a-Al<sub>2</sub>O<sub>3</sub> surface covered with fluorine at 7.2 atoms/nm², reaction MoF6 → MoF5* + F*, 1.11 nm² surface unit cell, gas-phase pressure of 10 Pa | transition-state theory on rev-vdW-DF2//r²SCAN+rVV10 (remark: this method missed its lab check on sticking probabilities; a lower, reacted state exists; includes a rearrangement of the surface; one patch of a glass that a learned potential made; the slab has a lower form) | log10 of the site-normalized forward reaction rate in s⁻¹ at 250 °C, treating the reaction as irreversible 4.2
pristine Mo(110), reaction Mo(cht)(CO)3 → Mo(cht)(CO)2* + CO* (Mo(cht)(CO)3 = tricarbonyl(cycloheptatriene)molybdenum) at a full inhibitor layer of acetylacetone (enol) (bound by Hacac → C5H7O2* + ½ H2; 3.3 per nm²), less one molecule per cell,, 1.54 nm² surface unit cell, gas-phase pressure of 10 Pa | transition-state theory on rev-vdW-DF2//r²SCAN+rVV10 (remark: not checked against measurements; a higher saddle may lie on the way; no saddle was found; the products lie above the transition state; with estimated vibrations) | log10 of the site-normalized forward reaction rate in s⁻¹ at 250 °C, treating the reaction as irreversible 3.8